Calculated properties

compound & system & theory & remark & shortest bond length Si-N [Å] & longest bond length Si-N [Å] & bond length Si-Si (to the adsorbate) [Å] \\
\hline
adsorbate-free β-Si$_{3}$N$_{4}$(0001) & surface Si atom (bonded to 3 N, and to Si of the adsorbate; 0.2 Å below the adsorbate-free surface's top heavy atom) beside reacted Si2H6 (split into SiH2 (on N and Si), H (on Si) and SiH3 (on N and Si)), coverage 0.67 per nm² & r2SCAN+rVV10 & the surface is metastable, as it has a lower form; other products may be lower & 1.74 & 1.80 & 2.36 \\